Task: estimate the PBEsol result for a (11-20)-oriented surface of trigonal PdNi2 in P-3m1, No. 164 (3.9 Å slab).
Answer: calculated bandgap energy 0.00 eV

Task: estimate the PBE0@PBE result for a (100)-oriented surface of monoclinic GeSiN2O in P21, No. 4 (4.8 Å slab).
Answer: calculated bandgap energy 4.86 eV

Task: estimate the GW (G₀W₀@PBE) result for tetragonal ordered Sc0.5Al0.5N in P-4m2, No. 115.
Answer: calculated bandgap energy 3.07 eV

Task: estimate the HSE06@PBE result for the (100) surface of matlockite-type BaFI in P4/nmm (11.5 Å film).
Answer: calculated bandgap energy 4.52 eV